crystal & space group & case & method & result & observed \\
\hline
Fe$_{3}$Al & #225 & - & DFT (PBEsol) & cell parameter a 5.661 angstrom & a = 5.78 Å (DO3, given for 25-35 at.% Al) \\
Sn$_{2}$InSbSe$_{5}$ & #36 & sheet, 2-layer & hybrid DFT (HSE06) & calculated E$_{g}$ 1.28 eV & - \\
wurtzite-stannite copper zinc germanium sulfide & No. 31 & S-site I (site 1 of 3), substituted fraction x = 1/16 & DFT (r2SCAN) & calculated largest spacing between adjacent energy levels near the Fermi level 0.309 eV; calculated occupied-unoccupied gap 0.084 eV & undoped Cu2ZnGeS4 (wurtz-stannite, Pmn21): band gap 2.14 eV (indirect, E parallel to b, extrapolated to 0 K, polarised optical absorption) \\
VMo$_{2}$O$_{8}$ & #164 & - & DFT (LDA) & magnetic moment per atom 0.08 Bohr magnetons per atom & - \\
Mo5Ge3C & P63/mcm & N substituting for C, 1 in 4 & DFT (PBEsol) & density of states within about 0.4 eV of the Fermi energy 0.719 states/eV per atom & - \\
Ge5Si3C6 & Cm & Bi substituting for Ge (site 4 of 5), 1 in 15 & HSE03 & density of states within about 0.4 eV of the Fermi energy 0.130 states/eV per atom & - \\
Ni2ZrGe2 & P4/nmm & - & DFT (PBEsol) & single-crystal elastic constant C33 202.7 GPa; single-crystal elastic constant C44 66.09 GPa; Poisson's ratio (Hill) 0.357; longitudinal wave speed c$_{L}$ in a polycrystal 5.350 km s⁻¹; transverse elastic wave velocity in the polycrystal 2.522 km s⁻¹; elastic Debye temperature θ$_{D}$ 347.3 K & - \\
NbW$_{2}$ & #164 & - & DFT (r2SCAN) & cell parameter a 4.529 angstrom; c 5.561 angstrom; D$_{calc}$ 15.49 g/cm3; average nearest-neighbour interatomic distance 2.759 angstrom; minimum distance between any two atoms 2.743 angstrom & - \\